Simulation summary

crystal; space group; theory; result
BaCaPd; P21/m, No. 11; PBEsol; mean atomic volume 35.5 Å^3/atom
PbSi2Ge3; P3m1, No. 156; PET-OMAD-S (machine-learned potential); "Voigt–Reuss–Hill shear modulus 26.47 GPa; Young's modulus (Voigt–Reuss–Hill average) 69.06 GPa; second-order elastic constant C11 94.45 GPa; second-order elastic constant C12 42.46 GPa; second-order elastic constant C13 34.97 GPa; second-order elastic constant C33 116.9 GPa"